{"formula": "ferroelectric LiTaO3", "sg": "R3c", "case": "Ca-for-Ta substitution (CaTa)", "xc": "DD-RSH-CAM", "remark": "this charge state isn't settled", "nearest-neighbour Ca–O distance, charge state -3 [angstrom]": 2.18, "magnitude of the Ca displacement from its lattice site for defect charge -3 [angstrom]": 0.02}